crystal & symmetry & theory & calculated VBM–CBM gap [eV] \\
\hline
Zn2CdMg2S5 & Cmc2_1, No. 36 & DFT-HSE06 & 3.50 \\
ZnBa2Se3 & Pnma, No. 62 & DD-r2SCANH with spin-orbit coupling & 3.01 \\
Sn2LiP3O10 & P2_1/c, No. 14 & DFT-HSE06 & 5.15 \\
CdMg3O4 & Pmn2_1, No. 31 & DFT-HSE06 & 3.72 \\
FeTaSi2 & Pbam, No. 55 & DFT-r2SCAN & 0.00 \\
Pd7Te & Fm-3m, No. 225 & DFT-PBEsol & 0.00 \\
Ti2Ga2O7 & P2_1/c, No. 14 & DFT-r2SCAN & 3.75 \\
La2Ni9Al & Cmmm & DFT-r2SCAN & 0.00 \\
(H3O)4HfOsF12 & P-1 & DFT-HSE06 & 2.46 \\
PbSb2Te4 & R-3m, No. 166 & DFT-HSE06 & 0.78 \\
PbPd2La2 & P4/mbm, No. 127 & DFT-r2SCAN & 0.00 \\
WN2 & P6422 & an optimally tuned hybrid with spin-orbit coupling & 1.54 \\
Ir8RuAs23 & Pm, No. 6 & DFT-HSE06 & 0.71 \\
CaSr3Si2O8 & C2/c, No. 15 & DFT-HSE06 & 6.34 \\
Lu24Cu7FeO48 & P-1 & DFT-r2SCAN & 0.15 \\
Ga2SeS & P3m1, No. 156 & an optimally tuned hybrid with spin-orbit coupling & 1.99 \\